Computed values

formula  system  theory  remark  result
C interstitial at the asymmetric Σ33 (-2 -13 5)/(-3 -3 2) grain boundary in bcc Mo (misorientation angle 33.6°)  number 40 of 76 candidate sites, most stable first, ranked by a machine-learned force field, solute areal density 0.72 nm⁻²  r2SCAN + Landauer transport  this method missed its lab check on pure metals' clean boundaries  specific resistance added to the clean boundary's 0.070 fΩ m²; specific resistance 0.908 fΩ m²; mean electron reflection probability (incident from the (-2 -13 5) grain) 52.8 %; mean electron reflection probability (incident from the (-3 -3 2) grain) 52.1 %; Landauer conductance per area 0.5774 ×10¹⁵ S/m²
Ru-decorated Σ5 (210)[001] symmetric tilt GB in face-centred cubic Cu  sitting substitutionally on Cu positions, solute excess counted as 3.5 solute atoms per nm²  LDA + Landauer transport  the same calculation in r2SCAN missed its lab check on pure metals' clean boundaries; what a magnetic solute adds depends strongly on the functional; the functionals differ on the solute's moment; may not be converged; its magnetic state is unsure  specific resistance added to the clean boundary's 0.399 fΩ m²; specific resistance 0.535 fΩ m²; mean electron reflection probability 38.3 %; Landauer conductance per area 0.7156 ×10¹⁵ S/m²
Mn at the (221)[1-10] Σ9 STGB of fcc Ir  sitting substitutionally on Ir positions, solute excess counted as 1.13 solute atoms per nm²  PBEsol + Landauer transport  the same calculation in r2SCAN missed its lab check on pure metals' clean boundaries; what a magnetic solute adds depends strongly on the functional; may not be converged  specific resistance added to the clean boundary's 0.038 fΩ m²; specific resistance 0.648 fΩ m²; mean electron reflection probability 56.1 %; Landauer conductance per area 0.8664 ×10¹⁵ S/m²
θ-CuAl2 asymmetric 31° (-5 -3 4)/(-3 2 1) GB with interstitial C  number 2 of 95 candidate sites, most stable first, ranked by a machine-learned force field, solute areal density 0.91 nm⁻²  PBEsol + Landauer transport  the same calculation in r2SCAN missed its lab check on pure metals' clean boundaries  specific resistance added to the clean boundary's 0.050 fΩ m²; specific resistance 0.981 fΩ m²; mean electron reflection probability (incident from the (-5 -3 4) grain) 49.8 %; mean electron reflection probability (incident from the (-3 2 1) grain) 48.2 %; Landauer conductance per area 0.4994 ×10¹⁵ S/m²
boron at the symmetric [-111] tilt boundary Σ7 (321) of fcc rhodium  interstitial, 1.23 solute atoms/nm²  LAK + Landauer transport  the same calculation in r2SCAN missed its lab check on pure metals' clean boundaries; may not be converged  specific resistance added to the clean boundary's -0.007 fΩ m²; specific resistance 0.488 fΩ m²; mean electron reflection probability 53.2 %; Landauer conductance per area 1.090 ×10¹⁵ S/m²
Σ5 (210) symmetric tilt grain boundary about the [001] axis in L12 Al3Sc, with Cu substituting for Al  GB solute coverage = 2.68 atoms nm⁻²  LAK + Landauer transport  the same calculation in r2SCAN missed its lab check on pure metals' clean boundaries; may not be converged  specific resistance added to the clean boundary's 0.66 fΩ m²; specific resistance 2.22 fΩ m²; mean electron reflection probability 56.1 %; Landauer conductance per area 0.2524 ×10¹⁵ S/m²
Si at the (11-21)[1-100] symmetric tilt boundary in hexagonal close-packed Ru  sitting substitutionally on Ru positions, solute excess counted as 2.39 solute atoms per nm²  r2SCAN + Landauer transport  this method missed its lab check on pure metals' clean boundaries; the solute changed the boundary's structure; may not be converged  specific resistance added to the clean boundary's 0.149 fΩ m²; specific resistance 0.545 fΩ m²; mean electron reflection probability 46.1 %; Landauer conductance per area 0.8450 ×10¹⁵ S/m²
Cl occupying the Al sublattice at the Σ9 (221)[1-10] symmetric tilt boundary of CsCl-structured RuAl  GB solute coverage = 1.25 atoms nm⁻²  LAK + Landauer transport  the same calculation in r2SCAN missed its lab check on pure metals' clean boundaries; may not be converged  specific resistance added to the clean boundary's 0.33 fΩ m²; specific resistance 1.23 fΩ m²; mean electron reflection probability 62.9 %; Landauer conductance per area 0.5106 ×10¹⁵ S/m²